Simulation summary

| Crystal | Symmetry | Method | Bulk modulus B [GPa] |
|---|---|---|---|
| RuCoPt2Si8 | P4mm | MACE-MPA-0 (machine-learned potential) | 148 |